With r2SCAN+U, we obtain for CrNb3O6 [P1] a formation energy from the elements of -2.46 eV atom⁻¹.